DFT results

* 4H-SiC (P63mc), vacancy of Si next to interstitial F, 4H polytype, charge 0, spin 3/2, on the hexagonal site of Si, about Cs symmetry, nucleus: C with 4 Si at 1.87 to 1.90 Å, 2.87 Å from the atom with the most spin, mean of 2 alike: hybrid DFT (HSE06) (remark: a state with opposed spins is lower; not HSE06's ground state) isotropic ¹³C hyperfine coupling constant 7.20 MHz, axial component b of the carbon-13 hyperfine tensor (A∥ = a + 2b) 1.47 MHz, integrated spin magnetization in the atom's Voronoi volume 0.040 electrons, s-projected spin magnetization within the atom's PAW sphere 0.004 electrons, p-orbital spin population in the atom's PAW sphere 0.021 electrons